Computed values

rutile GeO2 (P42/mnm), vacancy of Ge next to a vacancy of O, charge -1, spin 1/2, about Cs symmetry, nucleus: Ge with 6 O at 1.74 to 1.96 Å, 1.91 Å from the atom with the most spin / DFT-HSE06 / ⁷³Ge NQCC (eQV_zz/h): 36.2 MHz / asymmetry of the EFG tensor: 0.30 / Voronoi atomic spin population ρ: -0.008 electrons / s-projected spin magnetization within the atom's PAW sphere: -0.004 electrons / p-orbital spin population in the atom's PAW sphere: -0.009 electrons / N_d↑ − N_d↓ in the atom's PAW sphere: -0.001 electrons